First-principles data

amorphous In-Ga-O with In:Ga = 1:2, O atom (neighbours Ga at 1.80 Å (which has 3 O), Ga at 1.85 Å (4 O), In at 2.25 Å (5 O); 5.47 Å from the defect) at an O vacancy holding one H (charge 0; as H on metal; the missing O was bonded to 2 In and 2 Ga; nearest metals Ga at 1.7 Å, Ga at 2.3 Å, In at 2.4 Å, In at 2.6 Å and Ga at 3.6 Å) by HSE06 on r2SCAN geometries (remark: a learned potential made the glass; it may ionize in a larger cell; this form is never the stable one in HSE06) -> net s spin on the atom (in its PAW sphere) 0.016 electrons, net p spin on the atom (in its PAW sphere) 0.083 electrons
a-InGaZnO₄ at a low density of 4.75 g/cm³, O atom (neighbours Ga at 1.85 Å (which has 3 O), Ga at 1.90 Å (4 O), Zn at 2.07 Å (4 O); 3.34 Å from the defect) at an O vacancy holding one H (charge 0; as H on metal; the missing O was bonded to 2 In, 1 Ga and 1 Zn; nearest metals In at 1.9 Å, In at 2.5 Å, Zn at 2.6 Å, Ga at 2.9 Å and Zn at 3.4 Å) by r²SCAN (remark: a learned potential made the glass; it may ionize in a larger cell; this form is never the stable one in HSE06) -> net s spin on the atom (in its PAW sphere) 0.010 electrons, net p spin on the atom (in its PAW sphere) 0.045 electrons
amorphous multicomponent oxide with In, Ga and Zn cations in a mole ratio of 3:2:1, In atom (neighbours O at 2.13, 2.15, 2.16, 2.17, 2.18 and 2.42 Å; nearest metal Ga at 2.86 Å; 5.12 Å from the defect) at an O vacancy with one H 3.4 Å away (charge 0; as H on metal; the missing O was bonded to 1 Ga and 3 Zn; the metals nearest to the vacant site are Zn at 1.7 Å, Ga at 1.8 Å, Zn at 2.0 Å, In at 3.2 Å and Ga at 3.5 Å) by r²SCAN (remark: a learned potential made the glass; this form is never the stable one in HSE06) -> net s spin on the atom (in its PAW sphere) 0.002 electrons, net p spin on the atom (in its PAW sphere) 0.002 electrons, net d spin on the atom (in its PAW sphere) 0.002 electrons
amorphous Ga-Zn-O with Ga:Zn = 5:1, Zn atom (neighbours O at 1.89, 1.93 and 1.98 Å; H at 1.74 Å; nearest metal Ga at 2.93 Å; 1.74 Å from the defect) at an O vacancy holding one H (charge 0; as H on metal; the missing O was bonded to 2 Ga and 1 Zn; nearest metals Ga at 1.8 Å, Zn at 2.0 Å, Ga at 2.2 Å, Ga at 2.6 Å and Ga at 2.8 Å) by LAK on r2SCAN geometries (remark: a learned potential made the glass; it may ionize in a larger cell; this form is never the stable one in HSE06) -> net s spin on the atom (in its PAW sphere) 0.010 electrons, net p spin on the atom (in its PAW sphere) 0.016 electrons, net d spin on the atom (in its PAW sphere) 0.006 electrons
amorphous In-Ga-Zn oxide (In:Ga:Zn = 1:2:1), Ga atom (neighbours O at 1.83, 1.88 and 1.94 Å; nearest metal Zn at 2.96 Å; 1.9 Å from the defect) with the most spin in its sphere at an O vacancy (charge +1; the missing O was bonded to 3 Ga; nearest metals Ga at 1.8 Å, Ga at 1.9 Å, Ga at 2.2 Å, Zn at 2.8 Å and Ga at 3.5 Å) by LAK on r2SCAN geometries (remark: a learned potential made the glass; this form is never the stable one in HSE06) -> net s spin on the atom (in its PAW sphere) 0.139 electrons, net p spin on the atom (in its PAW sphere) 0.125 electrons, net d spin on the atom (in its PAW sphere) 0.005 electrons
amorphous In-Ga-O with In:Ga = 3:1, O atom (neighbours In at 2.06 Å (which has 6 O), In at 2.07 Å (6 O), In at 2.14 Å (4 O); 3.14 Å from the defect) at an O vacancy with one H 3.4 Å away (charge 0; as H on metal; the missing O was bonded to 2 In and 1 Ga; the metals nearest to the vacant site are In at 2.0 Å, In at 2.1 Å, In at 3.4 Å, In at 3.5 Å and In at 3.7 Å) by LAK on r2SCAN geometries (remark: a learned potential made the glass; this form is never the stable one in HSE06) -> net s spin on the atom (in its PAW sphere) 0.007 electrons, net p spin on the atom (in its PAW sphere) 0.081 electrons
amorphous In-Zn-O with In:Zn = 1:1, H atom (neighbours Zn at 1.64 Å (which has 3 O), In at 1.91 Å (4 O); nearest O at 2.90 and 2.96 Å) at an O vacancy holding one H (charge 0; as H on metal; the missing O was bonded to 1 In and 2 Zn; nearest metals Zn at 1.6 Å, In at 2.1 Å, Zn at 2.3 Å, In at 2.9 Å and Zn at 3.4 Å) by HSE06 on r2SCAN geometries (remark: a learned potential made the glass; this form is never the stable one in HSE06) -> net s spin on the atom (in its PAW sphere) 0.010 electrons
amorphous Ga-Zn oxide (Ga:Zn = 1:1), Zn atom (neighbours O at 1.92, 1.98, 2.05 and 2.17 Å; nearest metal Ga at 2.82 Å; 2.34 Å from the defect) at an O vacancy with one H 2.5 Å away (charge 0; as H on metal; the missing O was bonded to 1 Ga and 2 Zn; the metals nearest to the vacant site are Ga at 1.6 Å, Zn at 1.7 Å, Zn at 2.3 Å, Ga at 3.2 Å and Ga at 3.4 Å) by LAK on r2SCAN geometries (remark: a learned potential made the glass; this form is never the stable one in HSE06) -> net s spin on the atom (in its PAW sphere) -0.001 electrons, net p spin on the atom (in its PAW sphere) 0.000 electrons, net d spin on the atom (in its PAW sphere) 0.004 electrons
amorphous Ga-Zn-O with Ga:Zn = 2:1, Zn atom (neighbours O at 1.92, 1.96, 2.05 and 2.08 Å; nearest metal Ga at 2.82 Å; 5.16 Å from the defect) at an O vacancy (charge +1; the missing O was bonded to 2 Ga and 1 Zn; nearest metals Ga at 1.9 Å, Zn at 2.2 Å, Ga at 2.7 Å, Ga at 3.1 Å and Ga at 3.3 Å) by LAK on r2SCAN geometries (remark: a learned potential made the glass; this form is never the stable one in HSE06) -> net s spin on the atom (in its PAW sphere) 0.003 electrons, net p spin on the atom (in its PAW sphere) 0.003 electrons, net d spin on the atom (in its PAW sphere) 0.002 electrons
non-crystalline Ga₂O₃, Ga atom (neighbours O at 1.83, 1.85, 1.85 and 1.88 Å; nearest metal Ga at 2.82 Å; 5.21 Å from the defect) at an O vacancy holding one H (charge 0; as H on metal; the missing O was bonded to 3 Ga; nearest metals Ga at 1.8 Å, Ga at 2.3 Å, Ga at 2.8 Å, Ga at 3.1 Å and Ga at 3.6 Å) by LAK on r2SCAN geometries (remark: a learned potential made the glass; this form is never the stable one in HSE06) -> net s spin on the atom (in its PAW sphere) 0.001 electrons, net p spin on the atom (in its PAW sphere) -0.001 electrons, net d spin on the atom (in its PAW sphere) 0.003 electrons
amorphous In-Ga-Zn oxide (In:Ga:Zn = 1:1:4), In atom (neighbours O at 2.03, 2.15, 2.19 and 2.26 Å; H at 1.78 Å; nearest metal Zn at 3.00 Å; 1.78 Å from the defect) at an O vacancy with one H 2.5 Å away (charge 0; as H on metal; the missing O was bonded to 1 In, 1 Ga and 2 Zn; the metals nearest to the vacant site are Ga at 1.8 Å, Zn at 2.1 Å, In at 2.4 Å, Zn at 2.5 Å and Ga at 3.3 Å) by r²SCAN (remark: a learned potential made the glass; this form is never the stable one in HSE06) -> net s spin on the atom (in its PAW sphere) -0.002 electrons, net p spin on the atom (in its PAW sphere) 0.001 electrons, net d spin on the atom (in its PAW sphere) 0.004 electrons
amorphous Ga-Zn-O with Ga:Zn = 1:2, Zn atom (neighbours O at 1.93, 1.96 and 2.07 Å; nearest metal Zn at 3.00 Å; 1.74 Å from the defect) at an O vacancy with one H 2.9 Å away (charge 0; as H on metal; the missing O was bonded to 1 Ga and 3 Zn; the metals nearest to the vacant site are Zn at 1.7 Å, Zn at 1.9 Å, Ga at 3.4 Å, Zn at 3.4 Å and Ga at 3.6 Å) by LAK on r2SCAN geometries (remark: a learned potential made the glass; this form is never the stable one in HSE06) -> net s spin on the atom (in its PAW sphere) 0.063 electrons, net p spin on the atom (in its PAW sphere) 0.044 electrons, net d spin on the atom (in its PAW sphere) 0.006 electrons
amorphous In-Ga oxide (In:Ga = 1:1), In atom (neighbours O at 2.05, 2.15 and 2.30 Å; nearest metal Ga at 3.18 Å; 3.12 Å from the defect) with the most spin in its sphere at an O vacancy holding one H (charge 0; as H on metal; the missing O was bonded to 3 In and 1 Ga; nearest metals Ga at 2.1 Å, In at 2.5 Å, In at 2.7 Å, In at 3.2 Å and In at 3.2 Å) by LAK on r2SCAN geometries (remark: a learned potential made the glass; this form is never the stable one in HSE06) -> net s spin on the atom (in its PAW sphere) 0.232 electrons, net p spin on the atom (in its PAW sphere) 0.109 electrons, net d spin on the atom (in its PAW sphere) -0.009 electrons
amorphous multicomponent oxide with In, Ga and Zn cations in a mole ratio of 4:2:3, H atom (neighbours Ga at 1.68 Å (which has 2 O), Zn at 1.91 Å (4 O); nearest O at 2.64 and 2.94 Å) at an O vacancy holding one H (charge 0; as H on metal; the missing O was bonded to 1 In, 1 Ga and 1 Zn; nearest metals Ga at 2.1 Å, Zn at 2.2 Å, In at 2.5 Å, Zn at 3.0 Å and Zn at 3.5 Å) by LAK on r2SCAN geometries (remark: a learned potential made the glass; it may ionize in a larger cell; this form is never the stable one in HSE06) -> net s spin on the atom (in its PAW sphere) 0.022 electrons
amorphous multicomponent oxide with In, Ga and Zn cations in a mole ratio of 1:1:2, Ga atom (neighbours O at 1.89, 1.96 and 2.20 Å; H at 1.79 Å; nearest metal Ga at 2.83 Å; 1.79 Å from the defect) with the most spin in its sphere at an O vacancy holding one H (charge 0; as H on metal; the missing O was bonded to 1 In, 1 Ga and 1 Zn; nearest metals In at 2.0 Å, Zn at 2.2 Å, Ga at 2.4 Å, Zn at 3.1 Å and Zn at 3.2 Å) by r²SCAN (remark: a learned potential made the glass; it may ionize in a larger cell; this form is never the stable one in HSE06) -> net s spin on the atom (in its PAW sphere) 0.172 electrons, net p spin on the atom (in its PAW sphere) 0.083 electrons, net d spin on the atom (in its PAW sphere) -0.002 electrons
amorphous In-Zn-O with In:Zn = 1:2, In atom (neighbours O at 2.05, 2.05, 2.14, 2.19 and 2.35 Å; nearest metal Zn at 2.84 Å; 4.97 Å from the defect) at an O vacancy with one H 3.9 Å away (charge 0; as H on metal; the missing O was bonded to 1 In and 3 Zn; the metals nearest to the vacant site are In at 1.9 Å, Zn at 1.9 Å, In at 2.4 Å, In at 2.6 Å and Zn at 3.2 Å) by HSE06 on r2SCAN geometries (remark: a learned potential made the glass; it may ionize in a larger cell; this form is never the stable one in HSE06) -> net s spin on the atom (in its PAW sphere) 0.001 electrons, net p spin on the atom (in its PAW sphere) 0.001 electrons, net d spin on the atom (in its PAW sphere) 0.000 electrons
amorphous multicomponent oxide with In, Ga and Zn cations in a mole ratio of 1:3:6, H atom (neighbours Ga at 1.74 Å (which has 3 O), Zn at 1.81 Å (3 O); nearest O at 2.72 and 2.82 Å) at an O vacancy holding one H (charge 0; as H on metal; the missing O was bonded to 2 Ga and 2 Zn; nearest metals Zn at 2.0 Å, Zn at 2.1 Å, Ga at 2.1 Å, Ga at 2.3 Å and Zn at 3.1 Å) by HSE06 on r2SCAN geometries (remark: a learned potential made the glass; this form is never the stable one in HSE06) -> net s spin on the atom (in its PAW sphere) 0.012 electrons
amorphous Ga-Zn-O with Ga:Zn = 1:5, Zn atom (neighbours O at 2.00, 2.00, 2.03 and 2.08 Å; nearest metal Zn at 2.91 Å; 3.36 Å from the defect) at an O vacancy holding one H (charge 0; as H on metal; the missing O was bonded to 2 Ga and 1 Zn; nearest metals Ga at 1.7 Å, Zn at 2.0 Å, Ga at 2.9 Å, Zn at 3.0 Å and Zn at 3.3 Å) by r²SCAN (remark: a learned potential made the glass; it may ionize in a larger cell; this form is never the stable one in HSE06) -> net s spin on the atom (in its PAW sphere) 0.010 electrons, net p spin on the atom (in its PAW sphere) 0.008 electrons, net d spin on the atom (in its PAW sphere) 0.011 electrons
amorphous multicomponent oxide with In, Ga and Zn cations in a mole ratio of 5:1:3, O atom (neighbours In at 2.08 Å (which has 4 O), In at 2.09 Å (5 O), In at 2.10 Å (6 O); 3.45 Å from the defect) at an O vacancy holding one H (charge 0; as H on metal; the missing O was bonded to 2 In and 2 Zn; nearest metals Zn at 2.0 Å, In at 2.1 Å, In at 2.1 Å, Zn at 3.2 Å and Zn at 3.5 Å) by HSE06 on r2SCAN geometries (remark: a learned potential made the glass; it may ionize in a larger cell; this form is never the stable one in HSE06) -> net s spin on the atom (in its PAW sphere) 0.006 electrons, net p spin on the atom (in its PAW sphere) 0.042 electrons
amorphous multicomponent oxide with In, Ga and Zn cations in a mole ratio of 3:1:1, In atom (neighbours O at 2.05, 2.21 and 2.24 Å; H at 1.85 Å; nearest metal Ga at 3.03 Å; 1.69 Å from the defect) at an O vacancy with one H 2.2 Å away (charge 0; as H on metal; the missing O was bonded to 2 In and 1 Ga; the metals nearest to the vacant site are In at 1.7 Å, Ga at 1.9 Å, In at 2.9 Å, Zn at 3.2 Å and In at 3.4 Å) by LAK on r2SCAN geometries (remark: a learned potential made the glass; it may ionize in a larger cell; this form is never the stable one in HSE06) -> net s spin on the atom (in its PAW sphere) 0.038 electrons, net p spin on the atom (in its PAW sphere) 0.042 electrons, net d spin on the atom (in its PAW sphere) 0.012 electrons
amorphous In-Ga-O with In:Ga = 1:5, H atom (nearest O at 0.982 and 2.42 Å; its O has Ga at 1.92 Å (which has 3 O), In at 2.13 Å (6 O)) at an O vacancy with one H 3.1 Å away (charge 0; as a hydroxyl; the missing O was bonded to 1 In and 2 Ga; the metals nearest to the vacant site are Ga at 1.5 Å, Ga at 1.5 Å, Ga at 3.0 Å, In at 3.0 Å and In at 3.4 Å) by LAK on r2SCAN geometries (remark: a learned potential made the glass; this form is never the stable one in HSE06) -> net s spin on the atom (in its PAW sphere) -0.007 electrons